crystal, space group, theory, remark, max. atomic moment [μB], saturation magnetic polarisation Js [T], magnitude of the spin polarisation of the Fermi-level density of states [%], energy of the lowest non-ferromagnetic order relative to the ferromagnetic state [meV per magnetic atom]
orthorhombic AlHoTi2, Cmcm, r2SCAN meta-GGA, 4f moments left out, 1.03, 0.00, 0.00, -22